compound & symmetry & case & experiment & method & calculated band gap [eV] \\
\hline
InAl$_{4}$P$_{4}$Sb & Imm2 & - & - & M08-SO & 2.40 \\
MgMnNNi$_2$ & P4/mmm & - & - & SCAN & 0.00 \\
HfTi$_{4}$C$_{2}$N$_{3}$ & I4mm & - & - & DFT (PBEsol) & 0.00 \\
Mg4PdAu2 & R-3m & (0001) surface, 21.9 Å film & - & HSE06 hybrid DFT & 0.00 \\
Pd$_{2}$NiTe$_{4}$(001) & C2/m & 11.6 Å thick layer & - & HSE06 hybrid DFT & 0.00 \\
Mn$_{7}$CrCo & Fmm2 & - & - & DFT (PBEsol) & 0.00 \\
Sc$_{2}$RhZn(110) & Fm-3m & 9.2 Å thick layer & - & HSE06 hybrid DFT & 0.00 \\
Pt$_{4}$S$_{5}$Te$_{3}$ & Pm & freestanding sheet, 1 ML & - & DFT-LDA & 0.55 \\
MgSc$_{2}$MnO$_{6}$ & R-3 & - & - & HSE06 hybrid DFT & 4.12 \\
MnFe$_{2}$Ni(11-20) & P-6m2 & 3.7 Å thick layer & - & r2SCAN meta-GGA & 0.00 \\
GdPt$_{2}$In & - & (10-10)-oriented film, with a thickness of about 8 Å & - & HSE06 hybrid DFT & 0.00 \\
La2Cu3Ga6 & P-62m & (10-10) surface, 6.6 Å film & - & r2SCAN meta-GGA & 0.00 \\
La$_{6}$RhCo$_{2}$(11-20) & P-31m & 13.9 Å thick layer & - & HISS & 0.00 \\
silver sulfide (Ag$_{2}$S) & P2$_{1}$2$_{1}$2$_{1}$ & (001)-oriented surface, 10.6 Å thick layer & bulk Ag2S (low-temperature monoclinic, P21/c): band gap = 1.0 eV (298 K) & HISS & 1.17 \\
Al$_{2}$B$_{2}$P$_{3}$Sb(11-20) & R3m & 3.7 Å thick layer & - & HLE17 & 1.04 \\
Rb$_{2}$OsO$_{4}$ & I-42m & - & - & HSE06 hybrid DFT & 2.52 \\
Ti$_{3}$Ru$_{4}$Zn & R-3m & - & - & HSE06 hybrid DFT & 0.00 \\
Ta$_{5}$Mo$_{2}$(100) & I4/mmm & 4.8 Å thick layer & - & r2SCAN meta-GGA & 0.00 \\
RbKGe$_{2}$H$_{6}$ & Pm & - & - & DD-RSH-CAM & 4.28 \\
Pd$_{2}$SeS$_{3}$ & P2$_{1}$ & - & - & r2SCAN+rVV10 & 0.00 \\
Ti$_{6}$In$_{2}$O(10-10) & P-3m1 & 5.1 Å thick layer & - & HSE06 hybrid DFT & 0.00 \\
TaAl6 & - & (101) film, about 8 Å thick ({771} on the underlying cubic axes), with Ga for the outermost Al & - & HSEsol & 0.00 \\
Ba$_{5}$Mg(100) & C2/m & 13.6 Å thick layer & - & DFT (PBEsol) & 0.00 \\
TaNb3N4O4 & Cm & - & - & HSE06@PBE & 3.08 \\